Formula & Space group & Functional & Remark & Result \\
\hline
orthorhombic HfPdPtAu & F222 & HSE06 & - & computed VBM–CBM gap 0.00 eV \\
tetragonal Y$_4$Au$_3$Cd & P4/mmm & HSE06 & without LO-TO splitting & highest-frequency Γ mode without LO–TO splitting 174 cm⁻¹ \\
SrMnCoAs2 & F222 & HSE06 & doubtful & enthalpy of formation -0.78 eV per atom \\
rhombohedral HfSiCSn & R3m & r2SCAN & - & near-Fermi-level density of states (DOS, window half-width ≈ 0.2 eV) 0.610 states/eV per atom; average Fermi velocity 2.611 10⁵ m/s \\